Calculated properties

Compound, Symmetry, Case, Method, Remark, Result, observed
WC-type molybdenum monocarbide, -, -, GGA-PBEsol, -, elastic constant C13 179.2 GPa; elastic constant C33 894.0 GPa; elastic constant C44 273.8 GPa; Poisson's ratio (Hill average) 0.222; longitudinal speed of sound in a polycrystal 8.990 km/s; transverse speed of sound in a polycrystal 5.375 km/s, MoC (hexagonal): Poisson's ratio = 0.204
C4 Ti1 V5, P4/m, -, GGA-PBEsol, -, volume 9.2 Å³ per atom, -
Au1 Y1, Cmcm, -, r²SCAN, -, bulk modulus 89 GPa, -
Ba2 Hg1 N1 Ru1, P4/mmm, -, GGA-PBEsol, -, formation energy -0.45 eV per atom, -
Pb3 Pd1 Sr1, I4mm, -, GGA-PBEsol, -, lowest optical phonon at the zone centre (negative if imaginary) 35.08 cm⁻¹, -
Cu2MnSiSSe3, Cm, -, r²SCAN, -, volume 20.8 Å³ per atom, -
Ba2PdS, R-3m, -, r²SCAN, -, elastic constant C33 61.09 GPa; elastic constant C44 24.41 GPa; Poisson's ratio (Hill average) 0.275; longitudinal speed of sound in a polycrystal 3.524 km/s; transverse speed of sound in a polycrystal 1.962 km/s; elastic Debye temperature 201.2 K, -
C40 niobium disilicide, -, (10-10) in-plane biaxial strain of +3%, PET-OMat-S (machine-learned potential), -, "energy relative to the unstrained cell 30.87 meV/atom; mean in-plane stress, positive in tension 10.60 GPa", -
Al1 Ir5, P4/mmm, -, r²SCAN, -, formation energy 0.08 eV per atom, -
H2 Lu1 O2 S2 Y1, Pm, -, DSH, -, onset of strong absorption (10 per μm) 5.375 eV; reflectance at 589 nm 12.60 %; refractive index at 589 nm 2.101; extinction coefficient at 589 nm 0.000; refractive index at 193 nm 2.887; extinction coefficient at 193 nm 0.864, -
Mo2 S1 Se3, P3m1, -, r²SCAN+D3(BJ), -, bulk modulus 54 GPa, -
Au2 Ga1 Mg1, Fm-3m, -, mBEEF, -, density of states within about 0.2 eV of the Fermi level 0.256 states/eV per atom; mean Fermi velocity 12.47 10⁵ m/s, -
Li7 Rh1, Fm-3m, +1.12% shear deformation between [001] and [110], HSE, -, density of states within about 0.2 eV of the Fermi level 0.321 states/eV per atom; energy relative to the unstrained cell -0.196 meV/atom; shear stress 0.211 GPa, -
Ir1 Mn3, I4/mmm, -, GGA-PBEsol, -, lattice constant a 3.572 Å; lattice constant c 14.29 Å; density 13.00 g/cm³; mean distance to the nearest neighbour 2.512 Å; shortest distance from Ir to its first shell of neighbours 2.521 Å; longest distance from Ir to its first shell of neighbours 2.532 Å, "Ir1 Mn3 (L12 (AuCu3 type), Pm-3m): density = 11.07 g/cm³"
C₆H₃F₅O₃Se, P-1, at 1.5 gigapascals, HSE06+D3(BJ), without LO-TO splitting, highest zone-center phonon 3420 cm⁻¹, -
LaFeAl4, Pmma, -, PET-OMat-S (machine-learned potential), -, volume 18.4 Å³ per atom, -
As1 Cs2 P1 Sr2, P4mm, -, r²SCAN, -, hole mass (harmonic mean over directions) 1.012 m_e, -
Co1 Ga4 Mn3, P4/mmm, (110) in-plane biaxial strain of +2%, PET-OMat-S (machine-learned potential), -, "energy relative to the unstrained cell 5.452 meV/atom; mean in-plane stress, positive in tension 3.255 GPa", -
ilmenite cadmium metastannate, -, +2.4% uniaxial strain parallel to [1-100], G0W0+BSE, -, refractive index at 589 nm with excitons 2.116, -
Ag1 La2 Si1, Fm-3m, -, GGA-PBEsol, -, density of states within about 0.2 eV of the Fermi level 0.939 states/eV per atom; mean Fermi velocity 2.581 10⁵ m/s; shear modulus (Hill average) 19.95 GPa; Young's modulus (Hill average) 54.23 GPa; elastic constant C11 80.93 GPa; elastic constant C12 55.88 GPa, -
Zr2Au4Cd3, P-3m1, -, HSEsol, -, volume 18.8 Å³ per atom, -
cuprite (copper(I) oxide), -, -, GGA-PBEsol, -, electron effective mass 0.95 electron masses, "electron mass = 0.99 m_e (cuprite, polaron mass, before polaron correction)"
Ba1 Pb3 Pd1, I4mm, -, HSE, -, formation energy -0.58 eV per atom, -
Mg1 Sc2 Se6 Si1, R-3, -, vdW-DF-cx, doubtful: it includes the strain energy of another functional's geometry, formation energy -1.19 eV per atom, -